Computed values

Crystal	Space group	Case	Theory	Remark	Change in the rigid work of separation per He atom (from the pure crystal's) [eV]	Peak traction (in rigid separation, estimated at r2SCAN's peak opening) [GPa]	Relative change in the peak traction (from the pure crystal's, estimated at r2SCAN's peak opening) [%]
copper	Fm-3m	(100) cleavage through a layer of interstitial He, 3.92 He per nm² or 1 per 4 primitive cells of the plane, neutral cell, cut between atomic planes 1.79 Å apart	PBEsol on rescaled r2SCAN geometries	not checked against measurements	-2.38	14.1	-43.3